Simulation summary

Q: What does r2SCAN give for an O atom (bonded to 3 Ga; 3.08 Å from the defect) at an O vacancy holding two H (charge 0; as two H on metals; the missing O was bonded to 3 Ga; nearest metals Ga at 1.9 Å, Ga at 1.9 Å, Ga at 2.1 Å, Ga at 3.1 Å and Ga at 3.6 Å) in non-crystalline In-Ga oxide of metal composition In:Ga = 1:5 (remark: not checked against measurements; a learned potential made the glass; with the core hole its sign may differ)?
A: The initial-state chemical shift of the O 1s binding energy from its mean in the defect-free film is -0.26 eV and the initial-state O 1s core-level binding energy shift relative to the same atom in the defect-free structure is -0.24 eV.

Task: estimate the harmonic transition-state theory on optB88-vdW//rev-vdW-DF2 result for the reaction CHCCHC* → 2 CHC* on Ni/Si-terminated NiSi(010) (axes b < a < c) (remark: the same calculation in rev-vdW-DF2 missed its lab check on barriers; the surface itself rearranges).
Answer: 200 °C forward rate constant, log10(k/s⁻¹) 0.8, 300 °C forward rate constant, log10(k/s⁻¹) 3.1, 400 °C forward rate constant, log10(k/s⁻¹) 4.7 and log10 of the backward rate constant in site⁻¹ s⁻¹ at 300 °C and unit coverages 5.1

Task: estimate the r2SCAN+rVV10 result for the hydroxylated monoclinic ZrO<sub>2</sub>(001) surface bearing 7.5 bridging OH/nm², after 3.7 OH/nm² were substituted by F (1.07 nm² cell) (remark: from a provisional projection).
Answer: average Zr-O back-bond ICOHP before surface modification (bonds that stay intact, surface Zr that receives 1 added F) -4.35 eV and post-modification mean ICOHP of surviving back bonds to O at surface Zr bonded to 1 added F -4.36 eV

Q: What does rev-vdW-DF2 give for the reaction CFO* → CF* + O* on Rh(100)?
A: The transition-state O–C bond length for the bond being broken is 2.02 Å, the magnitude of the TS imaginary frequency with the slab atoms held fixed is 438 cm-1, the net Bader charge on the adsorbate in the activated complex is -0.78 e and the zero-point energy contribution to the forward activation barrier is -0.04 eV.